Calculated properties

When scandium bismuth gallium oxide (ScBiGa2O6) in P-3 (fixed YScGa2O6 cell) is calculated with HSE, the computed energy gap is 3.81 eV.

We ran HSE06+D3 on C5H5FAtN in P21/m and found that its computed energy gap is 2.72 eV.

When Li2TeCl6 in P-31m is calculated with HSE06+D3, the computed energy gap is 3.58 eV.

We ran HSE on the Ti-Mo compound Ti5Mo3 in P4/mmm (-2.25% strain along [001], no Poisson relaxation) and found that its computed energy gap is 0.00 eV. In the lab, unstrained Ti0.625Mo0.375 (alloy, bcc, Im-3m) shows a band gap of 0 eV (a metal, no gap).

When the Sr-Pt-Sn compound SrPtSn3 in I4mm is calculated with LAK, the computed energy gap is 0.00 eV.

We ran HSE on TiW2AlC2 in P63/mmc and found that its computed energy gap is 0.00 eV.

We ran HSE on FeN in F-43m (on the lattice of ZnN) and found that its computed energy gap is 0.00 eV.

When Br7 Ga1 Se1 in Pc ([100] axis strained uniaxially by +1%) is calculated with GW (G0W0@PBEsol), the computed energy gap is 3.72 eV.